Relaxed structures from a DFT study of interstitial W in MgZn3Se4 (P-43m)

They can include metastable forms and reference structures, such as a clean host or a free molecule. Learned potentials proposed many of the starting structures, and made any amorphous part.

A periodic cell (Mg6Se24WZn18, charge +2, net moment 2 μB), relaxed in r2SCAN:
49
Lattice="-5.7376 -5.7376 5.7376 -5.7376 5.7376 5.7376 -5.7376 0 -11.4751" pbc="T T T"
Zn -8.576 0.005 -8.572
Se -7.162 1.475 -7.179
Zn -8.685 -2.926 -5.776
Mg -5.756 -0.062 -5.752
Zn -8.585 2.908 -5.78
Se -10.125 1.589 -4.378
Se -10.024 -4.302 -4.288
Se -12.886 -1.45 -4.244
Se -7.322 -1.442 -4.237
Se -4.38 1.359 -4.18
Zn -8.791 0.191 -3.071
Zn -11.45 -2.913 -2.9
Zn -14.329 -0.015 -2.861
Zn -2.84 -0.018 -2.868
Zn -11.551 2.904 -2.868
Zn -5.754 2.851 -2.834
Se -9.891 -1.493 -1.495
W -7.157 -1.533 -1.546
Se -15.745 -1.433 -1.455
Se -7.204 1.29 -1.466
Se -12.94 1.464 -1.457
Se -10.006 4.231 -1.477
Se -7.29 -4.249 -1.434
Se -4.312 -1.418 -1.398
Mg -11.489 -0.053 -0.031
Mg -0.048 0.008 -0.027
Zn -8.606 2.847 -0.02
Zn -8.778 -3.061 0.167
Mg -5.522 0.164 0.155
Se -7.17 -1.489 1.278
Se -1.514 -1.454 1.449
Se -9.979 1.399 1.4
Se -7.223 4.252 1.443
Se -12.931 -1.491 1.499
Se -4.161 1.6 1.578
Zn -5.689 -2.911 2.817
Zn -14.401 -0.03 2.824
Zn -8.587 -0.036 2.827
Zn -11.292 2.767 2.777
Zn -5.747 2.916 2.902
Se -7.219 -4.231 4.221
Se -9.995 -1.477 4.238
Se -4.286 -1.473 4.238
Se -7.244 1.476 4.216
Zn -8.551 -2.822 5.742
Mg -11.465 -0.009 5.723
Mg -5.776 -0.004 5.677
Zn -8.617 2.812 5.77
Se -9.998 1.417 7.192

A periodic cell (Mg6Se24WZn18, charge +4, net moment 2 μB), relaxed in HSE06:
49
Lattice="-5.7376 -5.7376 5.7376 -5.7376 5.7376 5.7376 -5.7376 0 -11.4751" pbc="T T T"
Se -7.194 1.397 -7.239
Zn -8.606 -2.611 -5.741
Mg -5.73 0.004 -5.71
Zn -8.604 2.618 -5.744
Se -9.991 -4.32 -4.305
Se -7.158 -1.465 -4.25
Se -10.012 1.398 -4.246
Zn -11.202 3.147 -3.142
Zn -8.53 -0.009 -2.866
Zn -2.889 -0.025 -2.87
Zn -11.741 -2.59 -2.605
Zn -5.419 2.581 -2.59
Se -9.92 -1.522 -1.509
Se -4.279 -1.444 -1.475
Se -7.208 1.475 -1.462
Se -7.149 -4.224 -1.445
Se -15.706 -1.419 -1.403
Se -12.957 1.42 -1.438
Se -10 4.263 -1.419
W -14.343 0.034 -0.005
Mg -11.176 0.001 0.002
Mg -5.738 -0.022 -0.002
Mg -0.298 -0.001 -0.007
Zn -8.564 2.866 0.025
Zn -8.542 -2.873 0.051
Se -9.974 -4.288 1.424
Se -12.982 -1.418 1.395
Se -7.212 4.312 1.449
Se -1.552 -1.526 1.504
Se -7.196 -1.445 1.471
Se -9.945 1.503 1.506
Se -4.265 1.473 1.454
Zn -6.051 2.58 2.586
Zn -5.787 -2.865 2.855
Zn -8.584 -0.024 2.866
Zn -2.941 -0.01 2.857
Zn -11.424 2.872 2.877
Zn -14.306 0.028 3.127
Se -7.266 -4.235 4.226
Se -4.315 -1.463 4.243
Se -9.999 -1.423 4.286
Se -7.236 1.449 4.309
Zn -8.646 -2.872 5.706
Mg -11.476 -0.001 5.736
Mg -5.742 0.004 5.705
Zn -8.67 2.864 5.679
Se -7.211 -1.473 7.15
Se -10.062 1.514 7.177
Zn -8.64 0.03 8.342

A periodic cell (Mg6Se24WZn18, charge +3, net moment 3 μB), relaxed in HSE06:
49
Lattice="-5.7376 -5.7376 5.7376 -5.7376 5.7376 5.7376 -5.7376 0 -11.4751" pbc="T T T"
Se -7.19 -1.468 -9.935
Se -7.205 1.492 -7.171
Zn -8.826 -2.677 -5.949
Zn -8.659 2.91 -5.779
Mg -5.767 0.04 -5.696
Se -9.901 -4.292 -4.276
Se -7.202 -1.59 -4.272
Se -10 1.495 -4.263
Se -12.928 -1.433 -4.243
Zn -11.525 -2.864 -2.87
Zn -8.606 0.046 -2.884
Zn -2.822 0.074 -2.852
Zn -11.499 2.837 -2.852
Zn -5.507 -2.679 -2.666
Se -9.871 -1.596 -1.611
Se -7.225 1.501 -1.498
Se -4.17 -1.329 -1.33
Se -12.979 1.432 -1.284
Se -10.132 4.179 -1.338
Mg -11.279 -0.209 -0.214
Zn -8.611 -2.883 0.03
Mg -5.776 0.08 0.044
Zn -8.602 2.854 0.024
Se -7.248 -1.446 1.434
Se -10.027 -4.251 1.48
Se -12.936 -1.293 1.458
Se -10.194 1.434 1.474
W -12.943 1.462 1.467
Se -4.277 1.517 1.475
Se -7.26 4.282 1.465
Zn -5.797 -2.867 2.837
Zn -2.865 0.073 2.84
Zn -5.781 2.867 2.85
Zn -11.433 -2.824 2.914
Zn -8.634 -0.063 2.923
Zn -14.525 -0.208 3.063
Se -4.401 -1.322 4.172
Se -12.91 1.446 4.165
Se -7.281 1.497 4.231
Se -7.173 -4.237 4.315
Se -10.009 -1.473 4.317
Se -4.328 4.257 4.27
Mg -5.813 0.092 5.746
Mg -5.757 5.696 5.736
Zn -8.589 -2.86 5.77
Mg -11.445 -0.033 5.78
Zn -8.574 2.859 5.803
Se -10.012 1.482 7.239
Zn -8.689 -0.063 8.614

A periodic cell (Mg6Se24WZn18, charge +2, net moment 2 μB), relaxed in HSE06:
49
Lattice="-5.7376 -5.7376 5.7376 -5.7376 5.7376 5.7376 -5.7376 0 -11.4751" pbc="T T T"
Se -7.198 1.476 -7.183
Zn -8.813 -2.673 -5.933
Zn -8.653 2.878 -5.768
Mg -5.768 0.005 -5.699
Mg -11.473 5.714 -5.723
Se -9.946 -4.22 -4.313
Se -7.209 -1.592 -4.262
Se -10.015 1.476 -4.254
Se -12.947 -1.43 -4.238
Se -12.919 4.263 -4.209
Zn -11.511 -2.857 -2.872
Zn -8.591 0.007 -2.898
Zn -2.811 0.073 -2.859
Zn -11.497 2.834 -2.829
Zn -5.53 -2.678 -2.665
Se -9.905 -1.561 -1.577
Se -7.138 -4.221 -1.52
Se -7.238 1.483 -1.479
Se -10.078 4.225 -1.392
Se -4.163 -1.323 -1.339
Se -12.98 1.449 -1.286
Mg -11.337 -0.197 -0.156
Zn -8.615 -2.874 0.02
Mg -5.779 0.064 0.046
Zn -8.63 2.851 0.027
Se -12.896 -1.418 1.414
Se -10.021 -4.27 1.475
Se -7.259 -1.441 1.454
W -12.993 1.422 1.517
Se -10.196 1.454 1.478
Se -4.279 1.518 1.468
Se -7.252 4.275 1.462
Zn -5.787 -2.856 2.84
Zn -2.853 0.072 2.825
Zn -11.45 -2.859 2.908
Zn -8.673 -0.032 2.897
Zn -5.778 2.87 2.859
Zn -14.431 -0.206 2.978
Se -4.384 -1.313 4.165
Se -7.281 1.49 4.236
Se -7.169 -4.234 4.313
Se -10.025 -1.474 4.303
Se -4.318 4.254 4.279
Mg -5.813 0.075 5.748
Zn -8.596 -2.847 5.759
Mg -11.463 -0.017 5.764
Zn -8.579 2.861 5.799
Se -10.013 1.477 7.242
Zn -8.662 -0.033 8.65

A periodic cell (Mg6Se24WZn18, charge +1, net moment 1 μB), relaxed in HSE06 with forces of up to 0.10 eV/Å left:
49
Lattice="-5.7376 -5.7376 5.7376 -5.7376 5.7376 5.7376 -5.7376 0 -11.4751" pbc="T T T"
Zn -8.595 -0.009 -8.596
Se -7.197 1.472 -7.207
Zn -8.699 -2.933 -5.818
Mg -5.801 -0.058 -5.762
Zn -8.6 2.9 -5.777
Se -10.06 -4.299 -4.317
Se -12.911 -1.457 -4.279
Se -7.321 -1.506 -4.334
Se -10.089 1.539 -4.349
Se -4.438 1.339 -4.151
Zn -8.688 0.15 -3.04
Zn -11.458 -2.898 -2.896
Zn -11.535 2.898 -2.876
Zn -2.911 -0.037 -2.817
Zn -5.803 2.872 -2.816
Se -7.335 -4.205 -1.45
Se -9.934 -1.541 -1.453
W -7.242 -1.469 -1.543
Se -12.954 1.443 -1.493
Se -10.028 4.265 -1.485
Se -4.392 -1.428 -1.384
Se -7.204 1.389 -1.397
Mg -11.486 -0.044 -0.052
Mg -0.071 0.006 -0.042
Zn -8.634 2.878 -0.008
Mg -5.6 0.183 0.135
Zn -8.833 -3.087 0.162
Se -7.232 -1.477 1.25
Se -1.516 -1.474 1.427
Se -10.013 1.415 1.401
Se -12.948 -1.462 1.472
Se -7.253 4.295 1.457
Se -4.189 1.596 1.564
Zn -11.4 2.796 2.737
Zn -5.764 -2.883 2.761
Zn -14.399 0.012 2.822
Zn -8.6 -0.028 2.803
Zn -5.778 2.92 2.89
Se -7.236 -4.233 4.216
Se -4.328 -1.481 4.201
Se -10.031 -1.437 4.241
Se -7.252 1.466 4.232
Zn -8.589 -2.812 5.712
Mg -11.536 0.029 5.697
Mg -5.766 -0.005 5.679
Zn -8.668 2.828 5.737
Se -10.037 1.417 7.176
Zn -8.614 -0.027 8.584
Se -10.032 -1.438 10.012

A periodic cell (Mg6Se24WZn18, net moment 4 μB), relaxed in HSE06 with forces of up to 0.24 eV/Å left:
49
Lattice="-5.7376 -5.7376 5.7376 -5.7376 5.7376 5.7376 -5.7376 0 -11.4751" pbc="T T T"
Se -7.189 1.439 -7.26
Se -10.016 4.233 -7.189
Zn -8.579 -2.754 -5.86
Mg -5.622 0.024 -5.869
Zn -8.628 2.755 -5.783
Se -10.385 -3.894 -4.629
Se -7.161 -1.37 -4.302
Se -10.045 1.417 -4.29
Se -12.929 4.237 -4.258
W -8.538 -3.486 -2.966
Zn -5.618 -2.758 -2.875
Zn -11.62 -2.742 -2.86
Zn -2.798 0.031 -2.892
Zn -8.605 0.055 -2.869
Zn -11.498 2.788 -2.863
Zn -5.701 2.759 -2.852
Se -10.022 -1.417 -1.452
Se -4.181 -1.376 -1.458
Se -10.015 4.101 -1.451
Se -12.968 1.438 -1.441
Se -7.182 1.417 -1.431
Se -6.884 -3.921 -1.111
Mg -5.723 -0.036 0.024
Zn -8.606 2.785 0.031
Zn -8.618 -2.749 0.149
Mg -11.573 0.003 0.11
Se -9.972 -4.307 1.445
Se -12.887 -1.71 1.402
Se -4.277 1.491 1.428
Se -10.03 1.446 1.509
Se -7.206 4.224 1.469
Se -7.219 -1.352 1.574
Zn -14.299 -0.26 2.803
Zn -2.853 0.038 2.776
Zn -5.745 -2.818 2.89
Zn -5.741 2.839 2.877
Zn -8.637 0.053 2.964
Se -4.256 -1.357 4.192
Se -7.196 -4.246 4.262
Se -10.04 -1.488 4.263
Se -7.209 1.494 4.323
Zn -8.606 -2.855 5.726
Mg -5.765 -0.038 5.729
Mg -5.793 5.664 5.692
Mg -11.441 -0.072 5.8
Zn -8.629 2.874 5.762
Se -7.322 -1.36 7.207
Se -10.052 1.498 7.231
Zn -8.696 0.053 8.642

A periodic cell (Mg6Se24WZn18, charge -1, net moment 3 μB), relaxed in HSE06:
49
Lattice="-5.7376 -5.7376 5.7376 -5.7376 5.7376 5.7376 -5.7376 0 -11.4751" pbc="T T T"
Se -7.3 1.218 -7.14
Mg -5.766 -0.073 -5.685
Zn -8.713 -2.825 -5.607
Se -9.968 -4.442 -4.282
Se -7.234 -1.477 -4.177
Se -4.304 1.429 -4.245
Se -10.182 1.274 -4.057
Zn -11.499 -3.162 -2.873
Zn -2.886 -0.019 -2.852
Zn -5.757 -2.85 -2.791
Zn -8.471 0.096 -2.788
Zn -11.491 2.919 -2.825
W -11.659 -0.668 -2.73
Se -7.22 -4.291 -1.44
Se -4.294 -1.439 -1.423
Se -12.98 1.602 -1.396
Se -7.108 1.571 -1.41
Se -10.003 4.27 -1.426
Zn -13.277 -2.008 -1.142
Se -9.722 -1.112 -1.093
Mg -5.78 -0.008 0.041
Zn -8.637 2.849 0.02
Zn -8.609 -2.946 0.065
Mg -11.626 0.036 0.169
Se -7.237 4.311 1.429
Se -13.038 -1.597 1.472
Se -7.241 -1.464 1.512
Se -4.285 1.428 1.489
Se -10.06 1.523 1.525
Zn -11.46 -2.799 2.832
Zn -5.746 2.933 2.792
Zn -5.814 -2.856 2.907
Zn -14.288 -0.093 2.887
Zn -2.908 -0.113 2.862
Zn -8.641 0.033 2.873
Se -7.23 1.563 4.176
Se -4.314 4.223 4.249
Se -7.225 -4.31 4.299
Se -10.021 -1.451 4.255
Se -4.333 -1.506 4.3
Mg -5.731 0.126 5.606
Zn -8.678 -2.945 5.714
Zn -8.629 2.847 5.735
Mg -5.732 5.66 5.71
Mg -11.449 0.014 5.751
Se -7.561 -1.081 6.817
Se -10.084 1.551 7.226
Se -7.22 4.235 7.175
Zn -8.724 0.082 8.697

A periodic cell (Mg6Se24WZn18, charge -2, net moment 2 μB), relaxed in HSE06:
49
Lattice="-5.7376 -5.7376 5.7376 -5.7376 5.7376 5.7376 -5.7376 0 -11.4751" pbc="T T T"
Se -9.988 -1.608 -7.151
Se -7.345 1.176 -7.109
Mg -5.81 -0.127 -5.667
Zn -9.831 -2.027 -4.463
Se -9.927 -4.566 -4.31
Se -4.292 1.41 -4.286
Se -7.275 -1.518 -4.183
Se -10.106 1.376 -4.121
Zn -11.516 -3.293 -2.854
W -11.511 -0.731 -2.872
Zn -2.875 -0.016 -2.871
Zn -11.483 2.905 -2.859
Zn -5.791 -2.831 -2.799
Zn -8.429 0.146 -2.829
Se -12.876 1.414 -1.568
Se -4.279 -1.445 -1.443
Se -7.075 1.603 -1.407
Se -10.006 4.245 -1.398
Zn -13.182 -2.011 -1.256
Se -9.667 -1.069 -1.085
Zn -8.597 -2.948 0.021
Mg -5.768 -0.014 0.021
Zn -8.627 2.847 0.034
Mg -11.588 0.051 0.124
Se -12.991 -1.605 1.414
Se -7.207 4.299 1.438
Se -7.236 -1.465 1.494
Se -4.26 1.407 1.468
Se -10.053 1.53 1.543
Zn -11.431 -2.8 2.79
Zn -5.699 2.909 2.791
Zn -5.792 -2.805 2.929
Zn -14.288 -0.164 2.872
Zn -2.933 -0.172 2.883
Zn -8.607 0.047 2.87
Se -9.996 -1.462 4.23
Se -7.168 1.536 4.192
Se -4.242 4.226 4.197
Se -7.202 -4.322 4.278
Se -12.956 1.41 4.278
Mg -5.634 0.054 5.613
Zn -8.643 -2.952 5.705
Mg -11.441 -0.009 5.724
Zn -8.6 2.842 5.709
Mg -5.699 5.625 5.679
Se -7.585 -1.054 6.788
Se -7.222 4.24 7.147
Se -10.128 1.588 7.164
Zn -8.752 0.127 8.601

A periodic cell (Mg6Se24WZn18, charge -4, net moment 2 μB), relaxed in HSE06:
49
Lattice="-5.7376 -5.7376 5.7376 -5.7376 5.7376 5.7376 -5.7376 0 -11.4751" pbc="T T T"
Se -7.442 1.157 -7.041
Mg -11.384 5.517 -5.771
Mg -5.864 -0.2 -5.681
Zn -9.838 -2.039 -4.565
Se -4.292 1.365 -4.335
Se -9.976 -4.596 -4.232
Se -7.267 -1.417 -3.996
Se -10.276 1.428 -4.027
W -11.535 -0.808 -2.973
Zn -2.855 -0.076 -2.946
Zn -11.602 -3.346 -2.83
Zn -5.745 -2.878 -2.82
Zn -8.624 0.142 -2.754
Zn -11.65 2.803 -2.609
Zn -13.744 0.494 -2.507
Se -4.244 -1.469 -1.459
Zn -13.278 -1.926 -1.363
Se -7.114 1.605 -1.447
Se -9.962 4.272 -1.397
Se -9.787 -1.143 -1.049
Se -13.172 2.247 -0.85
Mg -11.78 0.232 -0.153
Zn -8.577 -2.994 -0.049
Mg -5.786 -0.027 -0.047
Zn -8.623 2.851 0.032
Se -12.956 -1.546 1.338
Se -7.216 -1.519 1.429
Se -4.252 1.399 1.359
Se -7.15 4.262 1.393
Se -10.062 1.475 1.47
Zn -11.463 -2.815 2.707
Zn -5.707 -2.891 2.809
Zn -2.962 -0.145 2.832
Zn -8.607 0.007 2.812
Zn -5.635 2.879 2.786
Zn -14.224 -0.182 2.869
Se -9.977 -1.537 4.144
Se -7.192 1.524 4.15
Se -7.1 -4.46 4.162
Se -4.411 -1.475 4.225
Se -12.837 1.337 4.32
Zn -8.493 -3.054 5.544
Mg -5.798 0.002 5.689
Zn -8.584 2.824 5.726
Mg -11.232 -0.065 5.793
Se -7.72 -1.193 6.744
Se -7.215 4.211 7.191
Se -9.897 1.477 7.268
Se -9.979 -1.446 9.838

A periodic cell (Mg6Se24WZn18, charge +6), relaxed in HSE06 with forces of up to 0.16 eV/Å left:
49
Lattice="-5.7376 -5.7376 5.7376 -5.7376 5.7376 5.7376 -5.7376 0 -11.4751" pbc="T T T"
Se -7.175 1.39 -7.242
Zn -8.594 -2.433 -5.732
Mg -5.715 0.028 -5.676
Zn -8.606 2.492 -5.731
Se -9.912 -4.379 -4.36
Se -7.116 -1.456 -4.215
Se -10.023 1.39 -4.204
Zn -11.139 3.227 -3.192
Zn -2.89 -0.02 -2.871
Zn -8.481 0.01 -2.839
Zn -11.793 -2.51 -2.518
Zn -5.326 2.546 -2.535
Se -9.866 -1.559 -1.538
Se -4.278 -1.41 -1.462
Se -7.183 1.513 -1.47
Se -7.092 -4.185 -1.426
Se -10.009 4.256 -1.384
Se -15.665 -1.365 -1.349
Se -13.002 1.353 -1.345
W -14.329 -0.003 0.008
Mg -11.003 -0.034 0.021
Mg -5.727 0.013 0.002
Mg -0.441 -0.014 0.011
Zn -8.513 2.879 0.042
Zn -8.496 -2.865 0.09
Se -9.951 -4.275 1.418
Se -13.006 -1.367 1.376
Se -7.171 -1.408 1.474
Se -9.906 1.524 1.517
Se -4.263 1.507 1.471
Se -7.196 4.346 1.457
Se -1.582 -1.554 1.559
Zn -6.112 2.545 2.544
Zn -5.82 -2.853 2.86
Zn -8.551 -0.011 2.885
Zn -2.971 0.016 2.859
Zn -11.362 2.881 2.886
Zn -14.287 0.044 3.317
Se -7.275 -4.214 4.23
Se -4.34 -1.45 4.234
Se -9.984 -1.389 4.289
Se -7.225 1.47 4.335
Zn -8.668 -2.858 5.702
Mg -11.453 -0.001 5.749
Mg -5.741 0.027 5.702
Zn -8.685 2.878 5.661
Se -7.182 -1.486 7.144
Se -10.079 1.555 7.184
Zn -8.634 0.04 8.192

A periodic cell (Mg6Se24WZn18, charge -3, net moment 1 μB), relaxed in HSE06:
49
Lattice="-5.7376 -5.7376 5.7376 -5.7376 5.7376 5.7376 -5.7376 0 -11.4751" pbc="T T T"
Se -9.992 -1.585 -7.15
Se -7.376 1.2 -7.084
Mg -5.831 -0.133 -5.676
Zn -9.912 -1.973 -4.422
Se -9.963 -4.527 -4.259
Se -4.293 1.395 -4.301
Se -7.286 -1.529 -4.187
Se -10.131 1.42 -4.117
W -11.606 -0.665 -2.88
Zn -2.866 -0.047 -2.895
Zn -11.594 -3.23 -2.85
Zn -5.781 -2.838 -2.823
Zn -14.252 -0.005 -2.767
Zn -8.504 0.108 -2.844
Zn -11.493 2.917 -2.816
Se -4.266 -1.463 -1.444
Se -12.898 1.582 -1.417
Se -7.095 1.582 -1.44
Se -9.982 4.279 -1.396
Zn -13.204 -1.952 -1.249
Se -9.67 -1.106 -1.095
Zn -8.583 -2.952 0.013
Mg -5.779 -0.024 -0.005
Zn -8.623 2.841 0.014
Mg -11.569 0.05 0.054
Se -13 -1.567 1.406
Se -4.274 1.402 1.445
Se -7.189 4.294 1.4
Se -7.205 -1.49 1.494
Se -10.032 1.515 1.53
Zn -11.464 -2.813 2.753
Zn -5.706 2.91 2.788
Zn -5.728 -2.835 2.908
Zn -2.944 -0.156 2.886
Zn -14.267 -0.12 2.882
Zn -8.586 0.028 2.867
Se -7.189 -4.352 4.233
Se -10.011 -1.491 4.172
Se -7.165 1.535 4.189
Se -4.3 4.218 4.223
Se -12.895 1.399 4.309
Zn -8.644 -2.992 5.644
Mg -5.664 0.028 5.656
Zn -8.595 2.817 5.738
Mg -5.702 5.643 5.7
Mg -11.339 -0.017 5.754
Se -7.656 -1.075 6.642
Se -10.016 1.516 7.246
Se -7.227 4.254 7.16

A periodic cell (Mg6Se24WZn18, charge +5, net moment 1 μB), relaxed in HSE06 with forces of up to 0.11 eV/Å left:
49
Lattice="-5.7376 -5.7376 5.7376 -5.7376 5.7376 5.7376 -5.7376 0 -11.4751" pbc="T T T"
Se -7.186 1.389 -7.249
Zn -8.605 -2.536 -5.742
Mg -5.721 0.011 -5.701
Zn -8.606 2.547 -5.745
Se -9.944 -4.355 -4.34
Se -7.141 -1.466 -4.244
Se -10.023 1.392 -4.236
Zn -11.17 3.193 -3.186
Zn -8.512 -0.005 -2.863
Zn -2.891 -0.027 -2.873
Zn -11.778 -2.544 -2.56
Zn -5.373 2.546 -2.558
Se -9.902 -1.536 -1.527
Se -4.281 -1.435 -1.477
Se -7.204 1.482 -1.47
Se -7.127 -4.207 -1.443
Se -15.69 -1.401 -1.388
Se -12.998 1.385 -1.404
Se -10.006 4.255 -1.415
W -14.341 0.003 -0.005
Mg -11.121 -0.007 -0.003
Mg -5.739 -0.018 -0.003
Mg -0.351 -0.006 0.001
Zn -8.546 2.864 0.028
Zn -8.529 -2.869 0.061
Se -9.963 -4.284 1.419
Se -12.999 -1.403 1.383
Se -7.214 4.319 1.449
Se -1.57 -1.539 1.521
Se -7.193 -1.437 1.472
Se -9.933 1.507 1.504
Se -4.27 1.479 1.461
Zn -6.098 2.545 2.551
Zn -5.814 -2.867 2.857
Zn -8.581 -0.028 2.869
Zn -2.962 -0.006 2.853
Zn -11.396 2.871 2.874
Zn -14.295 0.03 3.211
Se -7.277 -4.231 4.229
Se -4.332 -1.464 4.237
Se -9.997 -1.418 4.284
Se -7.246 1.455 4.314
Zn -8.664 -2.874 5.704
Mg -11.474 -0.007 5.736
Mg -5.752 0.011 5.696
Zn -8.681 2.869 5.669
Se -7.207 -1.481 7.146
Se -10.082 1.531 7.175
Zn -8.652 0.032 8.26

A periodic cell (Mg6Se24WZn18), relaxed in HSE06 with forces of up to 0.19 eV/Å left:
49
Lattice="-5.7376 -5.7376 5.7376 -5.7376 5.7376 5.7376 -5.7376 0 -11.4751" pbc="T T T"
Se -7.36 1.387 -7.143
Se -9.869 -1.64 -7.036
Mg -5.674 0.008 -5.818
Zn -8.74 2.833 -5.788
Mg -11.398 -0.1 -5.741
Zn -8.046 -3.411 -5.636
Se -10.15 1.581 -4.28
Se -10.398 -4.097 -4.109
Se -7.317 -1.067 -4.116
Se -4.347 1.39 -4.138
W -8.321 -3.128 -3.167
Zn -11.453 3.087 -2.866
Zn -11.889 -2.774 -2.769
Zn -8.684 0.394 -2.784
Zn -5.716 2.827 -2.761
Zn -2.941 -0.082 -2.727
Se -12.742 1.295 -1.727
Se -9.872 -1.602 -1.602
Se -4.397 -1.643 -1.58
Se -9.899 4.43 -1.585
Se -7.184 1.575 -1.311
Se -7.37 -4.08 -1.092
Mg -11.321 -0.094 -0.14
Mg -5.716 -0.109 -0.059
Mg -0.07 0.023 0.014
Zn -8.622 3.085 -0.036
Zn -8.693 -2.767 0.424
Se -12.735 -1.718 1.237
Se -9.74 1.301 1.287
Se -1.548 -1.407 1.475
Se -4.356 1.428 1.482
Se -7.22 4.333 1.531
Se -7.133 -1.386 1.637
Zn -13.681 0.192 2.189
Zn -11.592 2.311 2.296
Zn -3.031 -0.085 2.923
Zn -5.788 2.86 2.878
Zn -5.705 -2.832 3.027
Zn -8.511 0.041 3.026
Se -7.273 -4.257 4.305
Se -10.049 -1.404 4.301
Se -7.156 1.498 4.397
Zn -8.674 2.939 5.723
Zn -8.705 -2.904 5.762
Mg -11.502 0.032 5.786
Se -7.357 -1.391 7.141
Se -10.087 1.552 7.214
Zn -8.743 0.039 8.526
Se -10.062 -1.407 10.013

A periodic cell (Mg6Se24WZn18, net moment 2 μB), relaxed in HSE06 with forces of up to 0.11 eV/Å left:
49
Lattice="-5.7376 -5.7376 5.7376 -5.7376 5.7376 5.7376 -5.7376 0 -11.4751" pbc="T T T"
Se -9.89 -1.586 -7.116
Se -7.331 1.378 -7.114
Zn -8.384 -3.301 -5.811
Mg -5.685 -0.076 -5.832
Mg -11.413 -0.104 -5.739
Zn -8.714 2.79 -5.739
Se -10.038 1.433 -4.251
Se -4.268 1.396 -4.28
Se -10.756 -4.23 -4.161
Se -12.959 4.225 -4.217
Se -7.072 -1.345 -4.044
W -8.718 -3.297 -3.337
Zn -2.812 0.033 -2.88
Zn -11.345 2.972 -2.859
Zn -8.559 0.142 -2.808
Zn -5.665 2.755 -2.799
Zn -11.875 -2.704 -2.686
Zn -5.514 -2.721 -2.741
Se -12.787 1.342 -1.709
Se -9.839 4.377 -1.581
Se -9.97 -1.497 -1.502
Se -15.755 -1.433 -1.444
Se -7.131 -3.952 -1.35
Se -4.098 -1.37 -1.338
Se -7.19 1.518 -1.349
Mg -0.21 -0.1 -0.113
Mg -11.47 0.026 -0.001
Mg -5.728 -0.003 0.044
Zn -8.669 2.953 0.005
Zn -8.617 -2.778 0.195
Se -12.736 -1.761 1.285
Se -10.025 1.511 1.494
Se -4.275 1.467 1.508
Se -7.195 4.273 1.484
Se -7.202 -1.365 1.578
Zn -13.95 0.019 2.236
Zn -5.709 -2.783 2.929
Zn -2.925 -0.067 2.89
Zn -8.619 0.085 2.931
Zn -5.736 2.87 2.893
Se -7.241 -4.189 4.242
Se -10.044 -1.437 4.268
Se -7.155 1.457 4.336
Zn -8.664 -2.866 5.747
Mg -11.573 0.004 5.678
Zn -8.57 2.806 5.819
Se -7.35 -1.374 7.168
Se -10.142 1.5 7.169
Zn -8.74 0.062 8.529

A periodic cell (Mg6Se24WZn18, charge -1, net moment 1 μB), relaxed in HSE06:
49
Lattice="-5.7376 -5.7376 5.7376 -5.7376 5.7376 5.7376 -5.7376 0 -11.4751" pbc="T T T"
Se -7.391 1.248 -7.031
Mg -11.505 -5.689 -5.704
Mg -5.758 -0.062 -5.7
Zn -8.668 -2.898 -5.627
Se -10.062 -4.278 -4.167
Se -7.206 -1.492 -4.206
Se -4.32 1.447 -4.244
Se -10.265 1.207 -3.985
Zn -2.901 -0.037 -2.867
Zn -5.73 -2.851 -2.805
W -12.001 -0.539 -2.783
Zn -8.463 0.055 -2.796
Zn -11.447 3.004 -2.811
Zn -11.676 -3.057 -2.698
Se -7.222 -4.23 -1.428
Se -4.268 -1.463 -1.4
Se -7.119 1.538 -1.408
Se -9.947 4.337 -1.432
Se -9.855 -1.222 -1.28
Se -12.752 1.633 -1.298
Zn -13.425 -1.902 -1.078
Mg -5.742 0.001 0.05
Zn -8.643 2.847 0.001
Zn -8.66 -2.891 0.059
Mg -11.517 -0.006 0.192
Se -7.252 4.311 1.407
Se -13.059 -1.535 1.487
Se -7.214 -1.475 1.495
Se -9.998 1.505 1.548
Se -4.282 1.466 1.511
Zn -11.503 -2.806 2.831
Zn -2.85 -0.085 2.841
Zn -5.81 2.936 2.807
Zn -5.778 -2.906 2.872
Zn -14.3 0.021 2.869
Zn -8.603 -0.002 2.887
Se -7.253 -4.307 4.248
Se -4.218 -1.576 4.207
Se -10.051 -1.44 4.246
Se -7.229 1.525 4.199
Se -4.486 4.184 4.376
Mg -5.526 0.17 5.455
Zn -8.723 -2.945 5.665
Mg -11.483 0.032 5.734
Zn -8.601 2.816 5.774
Se -7.115 -1.376 6.587
Se -10.024 1.441 7.239
Se -7.197 4.255 7.173
Zn -8.774 -0.125 8.713

A periodic cell (Mg6Se24WZn18, charge +1, net moment 3 μB), relaxed in HSE06:
49
Lattice="-5.7376 -5.7376 5.7376 -5.7376 5.7376 5.7376 -5.7376 0 -11.4751" pbc="T T T"
Se -7.184 -1.483 -9.922
Se -7.22 1.482 -7.134
Zn -8.824 -2.625 -5.94
Mg -11.486 0.064 -5.669
Zn -8.622 2.931 -5.697
Mg -5.863 -0.04 -5.611
Se -10.278 -3.982 -4.479
Se -7.298 -1.649 -4.19
Se -10.006 1.507 -4.195
Zn -2.818 0.056 -2.931
Zn -11.595 -2.761 -2.796
Zn -8.603 -0.001 -2.85
Zn -11.601 2.74 -2.764
Se -7.114 1.485 -1.564
Se -9.986 -1.471 -1.487
Se -4.164 -1.402 -1.488
Se -13.094 1.381 -1.235
Se -10.229 3.994 -1.158
Zn -8.574 -2.872 -0.064
Mg -11.275 0.025 0.034
Mg -5.69 0.018 -0.049
Mg -0.081 -0.018 -0.022
Zn -8.39 2.813 0.037
Se -9.997 -4.272 1.39
Se -7.164 -1.474 1.381
Se -12.869 -1.363 1.435
Se -4.257 1.521 1.416
Se -7.113 4.335 1.435
Se -9.776 1.437 1.481
W -13.535 1.197 1.729
Zn -5.752 -2.862 2.814
Zn -11.371 -2.809 2.824
Zn -2.846 0.108 2.814
Zn -8.45 -0.043 2.895
Zn -11.205 2.843 2.859
Zn -5.718 2.876 2.855
Zn -14.86 -0.319 3.141
Se -4.387 -1.269 4.123
Se -7.199 -4.231 4.238
Se -9.935 -1.443 4.237
Se -12.805 1.532 4.195
Se -7.161 1.506 4.29
Se -4.313 4.264 4.314
Zn -8.572 -2.83 5.725
Mg -11.379 0.022 5.685
Zn -8.567 2.899 5.745
Se -7.265 -1.379 7.241
Se -9.983 1.504 7.203
Zn -8.705 -0.002 8.655
